HSE06 hybrid DFT run on hexagonal VTaNa2S4 (space group P-62m, No. 189) finished: absorption edge at α = 10 μm⁻¹ = 1.868 eV, optical reflectivity at a wavelength of 589 nm = 38.29 %, refractive index at 589 nm = 3.944, refractive index at 193 nm = 2.294, optical extinction coefficient at a wavelength of 193 nm = 1.698
r2SCAN meta-GGA run on LiZrPtGa (space group F-43m) (remark: doubtful: two programs disagree under PBEsol) finished: optical extinction coefficient at a wavelength of 589 nm = 0.460